{"formula": "the fcc Cu(111) / about 15 Å of melt-quenched TiN / fcc Cu(111) junction", "case": "the lowest in energy of 3 small samples, listed from the bottom up, close-packed rows parallel, the two leads twinned", "xc": "r2SCAN + Landauer transport", "remark": "this method missed its lab check on sharp joins of pure metals; a learned potential made the glass; the film is partly ordered", "specific resistance [fΩ m²]": 4.85, "electron reflection coefficient R (mean) [%]": 84.4, "area-normalized Landauer conductance [×10¹⁵ S/m²]": 0.1741}
{"formula": "(0 0 1)/(-2 2 1) asymmetric tilt grain boundary with a 70.5° misorientation about [110] in fcc Cu", "xc": "r2SCAN + Landauer transport", "remark": "this method missed its lab check; a lower structure may exist", "specific resistance [fΩ m²]": 0.123, "1 − T̄ for electrons incident from the (0 0 1) grain (T̄ = mean transmission probability) [%]": 11.1, "1 − T̄ for electrons incident from the (-2 2 1) grain (T̄ = mean transmission probability) [%]": 13.1, "area-normalized Landauer conductance [×10¹⁵ S/m²]": 0.9874}
{"formula": "the (22-45) twin boundary in WC-type MoP", "xc": "LAK + Landauer transport", "remark": "the same calculation in r2SCAN missed its lab check on pure metals' clean boundaries", "specific resistance [fΩ m²]": 2.00, "electron reflection coefficient R (mean) [%]": 58.2, "area-normalized Landauer conductance [×10¹⁵ S/m²]": 0.2907}
{"formula": "Cu substituting for Al at the asymmetric 31° grain boundary (-5 -3 4)/(-3 2 1) in θ-CuAl2", "case": "3.63 antisite defects per nm², lowest-energy structure found", "xc": "r2SCAN + Landauer transport", "remark": "this method missed its lab check on pure metals' clean boundaries", "specific resistance [fΩ m²]": 1.12, "1 − T̄ for electrons incident from the (-5 -3 4) grain (T̄ = mean transmission probability) [%]": 52.3, "1 − T̄ for electrons incident from the (-3 2 1) grain (T̄ = mean transmission probability) [%]": 50.8, "area-normalized Landauer conductance [×10¹⁵ S/m²]": 0.4590}
{"formula": "fcc Cu(111)–P63/mmc Al3Ir(11-20) contact", "case": "from bottom to top, 21:2 cell coincidence, strain no more than 2.6%, close-packed rows aligned", "xc": "r2SCAN + Landauer transport", "remark": "this method missed its lab check on sharp joins of pure metals; an idealized interface", "specific resistance [fΩ m²]": 4.76, "mean reflection coefficient for electrons arriving from the bottom Cu layer [%]": 87.6, "mean electron reflection probability, upper Al3Ir side [%]": 44.0, "area-normalized Landauer conductance [×10¹⁵ S/m²]": 0.1383}
{"formula": "Mo/S/Mo sandwich with bcc (110) leads and an S coverage of 7.1 atoms/nm²", "case": "bottom-to-top order, close-packed directions parallel", "xc": "PBEsol + Landauer transport", "remark": "the same calculation in r2SCAN missed its lab check on sharp joins of pure metals; an idealized interface", "specific resistance [fΩ m²]": 0.874, "electron reflection coefficient R (mean) [%]": 51.1, "area-normalized Landauer conductance [×10¹⁵ S/m²]": 0.5843}
{"formula": "the (10-13) twin boundary in WC-type TaN", "xc": "LAK + Landauer transport", "remark": "the same calculation in r2SCAN missed its lab check on pure metals' clean boundaries; sensitive to the cell, as the crystal has few channels", "specific resistance [fΩ m²]": 106, "electron reflection coefficient R (mean) [%]": 67.5, "area-normalized Landauer conductance [×10¹⁵ S/m²]": 0.006377}
{"formula": "symmetric tilt grain boundary in hcp Ru with tilt axis [1-210] and grain boundary plane (40-45)", "xc": "r2SCAN + Landauer transport", "remark": "this method missed its lab check", "specific resistance [fΩ m²]": 0.574, "electron reflection coefficient R (mean) [%]": 49.0, "area-normalized Landauer conductance [×10¹⁵ S/m²]": 0.8530}
{"formula": "CsCl-type RhAl Σ3 (552)/(112)[1-10] asymmetric tilt boundary", "xc": "PBEsol + Landauer transport", "remark": "the same calculation in r2SCAN missed its lab check on pure metals' clean boundaries", "specific resistance [fΩ m²]": 2.58, "1 − T̄ for electrons incident from the (552) grain (T̄ = mean transmission probability) [%]": 52.1, "1 − T̄ for electrons incident from the (112) grain (T̄ = mean transmission probability) [%]": 53.3, "area-normalized Landauer conductance [×10¹⁵ S/m²]": 0.2044}
{"formula": "Σ55 (9-52)[11-2] symmetric tilt grain boundary in fcc Al", "xc": "LAK + Landauer transport", "remark": "the same calculation in r2SCAN missed its lab check", "specific resistance [fΩ m²]": 0.350, "electron reflection coefficient R (mean) [%]": 32.6, "area-normalized Landauer conductance [×10¹⁵ S/m²]": 0.9308}
{"formula": "asymmetric 46.4° grain boundary (12 -11 5)/(16 -3 -5) (Σ29) in bcc W", "xc": "PBEsol + Landauer transport", "remark": "the same calculation in r2SCAN missed its lab check", "specific resistance [fΩ m²]": 1.42, "1 − T̄ for electrons incident from the (12 -11 5) grain (T̄ = mean transmission probability) [%]": 56.1, "1 − T̄ for electrons incident from the (16 -3 -5) grain (T̄ = mean transmission probability) [%]": 57.8, "area-normalized Landauer conductance [×10¹⁵ S/m²]": 0.4003}
{"formula": "Σ43 (335)[1-10] symmetric tilt grain boundary in rock-salt TiC", "xc": "PBEsol + Landauer transport", "remark": "the same calculation in r2SCAN missed its lab check on pure metals' clean boundaries", "specific resistance [fΩ m²]": 17.6, "electron reflection coefficient R (mean) [%]": 85.2, "area-normalized Landauer conductance [×10¹⁵ S/m²]": 0.04841}
{"formula": "the fcc Ir(111) / 3.5 Si atoms per nm² / fcc Ir(111) junction", "case": "listed from the bottom up, close-packed rows parallel, the two leads aligned", "xc": "LAK + Landauer transport", "remark": "the same calculation in r2SCAN missed its lab check on sharp joins of pure metals; an idealized interface", "specific resistance [fΩ m²]": 0.326, "electron reflection coefficient R (mean) [%]": 37.8, "area-normalized Landauer conductance [×10¹⁵ S/m²]": 1.157}
{"formula": "Σ53 (6-41)[11-2] symmetric tilt grain boundary in fcc Rh", "xc": "r2SCAN + Landauer transport", "remark": "this method missed its lab check", "specific resistance [fΩ m²]": 0.344, "electron reflection coefficient R (mean) [%]": 44.5, "area-normalized Landauer conductance [×10¹⁵ S/m²]": 1.294}
{"formula": "Ni-substituted Σ27 (1 -4 1)/(-11 -4 5) asymmetric boundary (Al site, θ = 35.4°) of CsCl-type NiAl", "case": "3.83 antisite defects per nm², lowest-energy structure found", "xc": "r2SCAN + Landauer transport", "remark": "this method missed its lab check on pure metals' clean boundaries", "specific resistance [fΩ m²]": 0.839, "1 − T̄ for electrons incident from the (1 -4 1) grain (T̄ = mean transmission probability) [%]": 45.4, "1 − T̄ for electrons incident from the (-11 -4 5) grain (T̄ = mean transmission probability) [%]": 46.7, "area-normalized Landauer conductance [×10¹⁵ S/m²]": 0.5484}
{"formula": "Σ37 (610)[001] symmetric tilt grain boundary in CsCl-type IrAl", "xc": "PBEsol + Landauer transport", "remark": "the same calculation in r2SCAN missed its lab check on pure metals' clean boundaries", "specific resistance [fΩ m²]": 4.49, "electron reflection coefficient R (mean) [%]": 60.4, "area-normalized Landauer conductance [×10¹⁵ S/m²]": 0.1346}
{"formula": "bcc Mo(110) / Ti-terminated Mn5Si3-type Ti5Si3(10-10) junction", "case": "bottom-to-top order, 11:2 surface-cell match, maximum strain 1.1%, 8° twist between close-packed rows of successive crystals", "xc": "LAK + Landauer transport", "remark": "the same calculation in r2SCAN missed its lab check on sharp joins of pure metals; an idealized interface", "specific resistance [fΩ m²]": 3.22, "mean reflection coefficient for electrons arriving from the bottom Mo layer [%]": 83.5, "mean electron reflection probability, upper Ti5Si3 side [%]": 34.8, "area-normalized Landauer conductance [×10¹⁵ S/m²]": 0.1839}
{"formula": "non-symmetric 80° grain boundary on (1 0 1)_1/(1 -1 0)_2 in NiSi of the MnP type", "xc": "LAK + Landauer transport", "remark": "the same calculation in r2SCAN missed its lab check on pure metals' clean boundaries; may not be converged", "specific resistance [fΩ m²]": 2.18, "1 − T̄ for electrons incident from the (1 0 1) grain (T̄ = mean transmission probability) [%]": 57.7, "1 − T̄ for electrons incident from the (1 -1 0) grain (T̄ = mean transmission probability) [%]": 56.0, "area-normalized Landauer conductance [×10¹⁵ S/m²]": 0.2607}
{"formula": "the fcc Cu(111) / one sheet of 2H-TaS2 / fcc Cu(111) junction", "case": "listed from the bottom up, matched at 12:7:12 surface cells, strained by up to 0.4%, each crystal's close-packed rows turned from the last one's by 11° then 11°, the two leads aligned, taking the sheet's zigzag rows", "xc": "r2SCAN + Landauer transport", "remark": "this method missed its lab check on sharp joins of pure metals; an idealized interface", "specific resistance [fΩ m²]": 7.70, "electron reflection coefficient R (mean) [%]": 89.6, "area-normalized Landauer conductance [×10¹⁵ S/m²]": 0.1164}
{"formula": "fcc iridium(111) electrodes sandwiching roughly 10 Å of melt-quenched Ti2ON", "case": "most stable of 3 small sampled cells, bottom-to-top order, close-packed rows aligned, the two electrodes aligned", "xc": "LDA + Landauer transport", "remark": "the same calculation in r2SCAN missed its lab check on sharp joins of pure metals; a learned potential made the glass; its magnetic state is unsure", "specific resistance [fΩ m²]": 5.01, "electron reflection coefficient R (mean) [%]": 90.7, "area-normalized Landauer conductance [×10¹⁵ S/m²]": 0.1809}
{"formula": "fcc aluminum(111) electrodes sandwiching roughly 10 Å of melt-quenched TiN", "case": "most stable of 3 small sampled cells, bottom-to-top order, close-packed rows aligned, the two electrodes aligned", "xc": "LAK + Landauer transport", "remark": "the same calculation in r2SCAN missed its lab check on sharp joins of pure metals; a learned potential made the glass; the film has reacted with the leads", "specific resistance [fΩ m²]": 3.94, "electron reflection coefficient R (mean) [%]": 84.4, "area-normalized Landauer conductance [×10¹⁵ S/m²]": 0.2141}
{"formula": "Σ43 (335)[1-10] symmetric tilt grain boundary in fcc Au", "xc": "LAK + Landauer transport", "remark": "the same calculation in r2SCAN missed its lab check; a lower structure may exist", "specific resistance [fΩ m²]": 0.184, "electron reflection coefficient R (mean) [%]": 13.6, "area-normalized Landauer conductance [×10¹⁵ S/m²]": 0.7423}
{"formula": "the Si-terminated fluorite CoSi2(111) / 8.2 F atoms per nm² / Si-terminated fluorite CoSi2(111) junction", "case": "listed from the bottom up, close-packed rows parallel, the two leads aligned", "xc": "r2SCAN + Landauer transport", "remark": "this method missed its lab check on sharp joins of pure metals; an idealized interface; a lower structure may exist", "specific resistance [fΩ m²]": 5.94, "electron reflection coefficient R (mean) [%]": 83.1, "area-normalized Landauer conductance [×10¹⁵ S/m²]": 0.1399}
{"formula": "bcc Mo(110) / L12 Al3Zr(111) junction", "case": "from bottom to top, 12:3 cell coincidence, strain no more than 2.9%, close-packed rows aligned", "xc": "LAK + Landauer transport", "remark": "the same calculation in r2SCAN missed its lab check on sharp joins of pure metals; an idealized interface", "specific resistance [fΩ m²]": 1.74, "mean reflection coefficient for electrons arriving from the bottom Mo layer [%]": 67.9, "mean electron reflection probability, upper Al3Zr side [%]": 53.7, "area-normalized Landauer conductance [×10¹⁵ S/m²]": 0.3487}
{"formula": "Σ9 (114)[1-10] symmetric tilt grain boundary in CsCl-type RuAl", "xc": "PBEsol + Landauer transport", "remark": "the same calculation in r2SCAN missed its lab check on pure metals' clean boundaries", "specific resistance [fΩ m²]": 0.770, "electron reflection coefficient R (mean) [%]": 50.4, "area-normalized Landauer conductance [×10¹⁵ S/m²]": 0.6539}
{"formula": "hcp Ru(0001) / C2/m Al8Mo3(010) junction", "case": "bottom-to-top order, 14:1 surface-cell match, maximum strain 2.4%, 9° twist between close-packed rows of successive crystals", "xc": "PBEsol + Landauer transport", "remark": "the same calculation in r2SCAN missed its lab check on sharp joins of pure metals; an idealized interface; sensitive to the cell, as the crystal has few channels", "specific resistance [fΩ m²]": 52.2, "mean reflection coefficient for electrons arriving from the bottom Ru layer [%]": 99.2, "mean electron reflection probability, upper Al8Mo3 side [%]": 45.0, "area-normalized Landauer conductance [×10¹⁵ S/m²]": 0.01380}
{"formula": "non-symmetric 41° grain boundary on (1 -1 3)_1/(-2 -3 4)_2 in RhSi of the MnP type", "xc": "r2SCAN + Landauer transport", "remark": "this method missed its lab check on pure metals' clean boundaries; may not be converged", "specific resistance [fΩ m²]": 4.28, "1 − T̄ for electrons incident from the (1 -1 3) grain (T̄ = mean transmission probability) [%]": 56.7, "1 − T̄ for electrons incident from the (-2 -3 4) grain (T̄ = mean transmission probability) [%]": 61.8, "area-normalized Landauer conductance [×10¹⁵ S/m²]": 0.1385}
{"formula": "interface of fcc Al(111) with overlying CsCl-type NiAl(110)", "case": "bottom-to-top order, 10:6 surface-cell match, maximum strain 0.7%, 19° twist between close-packed rows of successive crystals", "xc": "PBEsol + Landauer transport", "remark": "the same calculation in r2SCAN missed its lab check on sharp joins of pure metals; an idealized interface", "specific resistance [fΩ m²]": 0.546, "mean reflection coefficient for electrons arriving from the bottom Al layer [%]": 50.1, "mean electron reflection probability, upper NiAl side [%]": 29.9, "area-normalized Landauer conductance [×10¹⁵ S/m²]": 0.7323}
{"formula": "(20-23)[1-210] symmetric tilt grain boundary in AlB2-type TiB2", "xc": "LAK + Landauer transport", "remark": "the same calculation in r2SCAN missed its lab check on pure metals' clean boundaries", "specific resistance [fΩ m²]": 4.81, "electron reflection coefficient R (mean) [%]": 61.5, "area-normalized Landauer conductance [×10¹⁵ S/m²]": 0.1277}
{"formula": "fcc Ag Σ5(310)[001] symmetric tilt grain boundary", "xc": "LAK + Landauer transport", "remark": "the same calculation in r2SCAN missed its lab check", "specific resistance [fΩ m²]": 0.142, "electron reflection coefficient R (mean) [%]": 11.1, "area-normalized Landauer conductance [×10¹⁵ S/m²]": 0.7812}
{"formula": "Σ29 (423)[11-2] symmetric tilt grain boundary in bcc Ta", "xc": "r2SCAN + Landauer transport", "remark": "this method missed its lab check", "specific resistance [fΩ m²]": 0.687, "electron reflection coefficient R (mean) [%]": 54.2, "area-normalized Landauer conductance [×10¹⁵ S/m²]": 0.7882}
{"formula": "the Σ51 (772)[1-10] symmetric tilt grain boundary in bcc Nb", "xc": "r2SCAN + Landauer transport", "remark": "this method missed its lab check", "specific resistance [fΩ m²]": 0.617, "electron reflection coefficient R (mean) [%]": 53.5, "area-normalized Landauer conductance [×10¹⁵ S/m²]": 0.8674}